compound & symmetry & case & method & computed band gap [eV] \\
\hline
β-Ag₂CdI₄ & I-42m & (101) face, 11.3 Å slab & TASK & 3.6 \\
SrMgGe & Pnma & (100) surface, 15.5 Å film & GGA-PBEsol & 0.0 \\
RhPd₃ & I4/mmm & - & HSE12s & 0.0 \\
PdNiCu₄ & P4/mmm & (110) face, 9.4 Å slab & HSE & 0.0 \\